Computed values

ScBi2FeO6 (R3) was studied in PET-OMat-S (machine-learned potential) (remark: not the ground state), where its C44 equals 44.61 GPa, its polycrystalline Poisson's ratio ν (Hill average) equals 0.298, its isotropic aggregate V_P equals 4.704 km s⁻¹, its aggregate shear-wave velocity V_S equals 2.524 km s⁻¹ and its Debye temperature from elastic wave velocities equals 352.8 K. PtAgCu2 (R-3m) was studied in PET-OMAD-S (machine-learned potential), where its C44 equals 44.64 GPa, its polycrystalline Poisson's ratio ν (Hill average) equals 0.344, its isotropic aggregate V_P equals 4.288 km s⁻¹, its aggregate shear-wave velocity V_S equals 2.091 km s⁻¹ and its Debye temperature from elastic wave velocities equals 291.9 K. Within SevenNet-l3i5 (machine-learned potential), InAl4N5 (R-3m) is found to have a C44 of 111.8 GPa, a polycrystalline Poisson's ratio ν (Hill average) of 0.286, an isotropic aggregate V_P of 9.103 km s⁻¹, an aggregate shear-wave velocity V_S of 4.984 km s⁻¹ and a Debye temperature from elastic wave velocities of 786.1 K. gold (Au) (Fm-3m) was studied in DFT-PBEsol, where its C44 equals 42.12 GPa. Experimentally, it has a C44 of 42 GPa (fcc). Within MACE-MPA-0+D3(BJ) (machine-learned potential), Zr2TiS3Se3 (P3m1) is found to have a C44 of 8.28 GPa. Si3Ge2Sn (P3m1) was studied in DFT (LDA) (remark: doubtful), where its C44 equals 45.36 GPa, its polycrystalline Poisson's ratio ν (Hill average) equals 0.384, its theoretical Vickers hardness (H_v, empirical model) equals 2.778 GPa, its isotropic aggregate V_P equals 4.751 km s⁻¹, its aggregate shear-wave velocity V_S equals 2.062 km s⁻¹ and its Debye temperature from elastic wave velocities equals 246.5 K. Within GFN1-xTB (tight binding), Al3PAs2 (P3m1) is found to have a C44 of 26.38 GPa. HfNiZn5 (P4/mmm) was studied in MACE-MPA-0 (machine-learned potential), where its C44 equals 72.80 GPa, its polycrystalline Poisson's ratio ν (Hill average) equals 0.298, its isotropic aggregate V_P equals 4.340 km s⁻¹, its aggregate shear-wave velocity V_S equals 2.329 km s⁻¹ and its Debye temperature from elastic wave velocities equals 307.1 K.